Ca2NiSbO6 [Fm-3m]; PET-OMAD-S (machine-learned potential); B0 163 GPa
Bi1 Cd1 F8 Sb1 [Cm]; HSE06+D3(BJ); B0 39 GPa
C6 Mo3 Nb1 Ta2 [P-3m1]; PET-OMAD-S (machine-learned potential); B0 316 GPa
Al1 O6 Sr2 V1 [Fm-3m]; PET-MAD-S 1.6 (machine-learned potential); B0 184 GPa
In2 Mg1 O6 Si1 [R3]; GGA-PBEsol; B0 158 GPa
Ba1 Pd1 Zn3 [I4mm]; PET-OMAD-S (machine-learned potential); B0 55 GPa
Hg5S3Te2 [Imm2]; GGA-PBEsol; B0 50 GPa
Pt1 S3 Se3 Zr2 [P3m1]; SevenNet-l3i5+D3(BJ) (machine-learned potential); B0 52 GPa
Al2 In1 Ti3 [P4/mmm]; GGA-PBEsol; B0 116 GPa
Au3In2GaO6 [C2/m]; SevenNet-l3i5 (machine-learned potential); B0 129 GPa
C1 Sn1 Y2 [R-3m]; PET-OMat-S (machine-learned potential); B0 73 GPa
Co2 Cr1 Te4 [P-42m]; BEEF-vdW (remark: not the ground state; doubtful); B0 14 GPa
Pb1 V2 [I4/mmm]; PET-OMat-S (machine-learned potential); B0 112 GPa
Ba2 O5 Sb2 [P2_1/c]; MACE-MPA-0+D3(BJ) (machine-learned potential); B0 63 GPa
La2 Mg1 O2 [I4/mmm]; GGA-PBEsol; B0 43 GPa
TiNiB [Cmcm]; PET-OMat-S (machine-learned potential); B0 195 GPa
Al1 Cu1 Ga1 Hf1 [Pmmm]; N12; B0 108 GPa
Bi1 Ca2 Mg1 N1 [P4/mmm]; LDA; B0 70 GPa
Cu1 Pt1 Ru1 Ta1 [Pmmm]; GGA-PBEsol; B0 265 GPa
TaMnIrAl [F-43m]; MACE-MPA-0 (machine-learned potential); B0 235 GPa
Si [Ia-3], at 6 GPa; GGA-PBEsol; B0 116 GPa; vs measured: Si (Si-III (bc8), Ia-3): bulk modulus = 117 GPa (pressure derivative fixed at 5, compression)
Ag1 Au1 Ni2 [Fm-3m]; GGA-PBEsol; B0 178 GPa
Ga1 La2 Rh1 [Amm2]; GGA-PBEsol; B0 69 GPa
BiSb3S4Te2 [Cm]; PET-OMAD-S+D3(BJ) (machine-learned potential); B0 47 GPa
Ag1 In2 Nb1 [P4/mmm]; MACE-MPA-0 (machine-learned potential); B0 98 GPa
Al3 Ge2 Li1 Y3 [P-62m]; GGA-PBEsol; B0 79 GPa
Ga3 Li3 Pd2 Pt1 Zr3 [Imm2]; GGA-PBEsol; B0 131 GPa
Cu1 Ga1 Mn1 [P6_3/mmc]; SevenNet-l3i5 (machine-learned potential); B0 79 GPa
Ag2 Al1 Zn3 [R-3m]; PET-MAD-S 1.6 (machine-learned potential); B0 93 GPa
Cu2 Nb6 Ni1 Pt3 [C2/m]; GGA-PBEsol; B0 222 GPa
Cu1 Pt2 Sc1 [I4/mmm]; GGA-PBEsol; B0 189 GPa
Li2SrI4 [C2/m]; LC-ωPBE; B0 11 GPa